Calculated properties

At the RPBE//rev-vdW-DF2 level, decomposition of adsorbed (CH3)2NNH2 to adsorbed N(CH3)2 and adsorbed NH2 on Hf/N-terminated HfN(100) (remark: not checked against measurements; the program warned about an electronic state) shows a reaction energy (each species adsorbed separately) of -2.81 eV.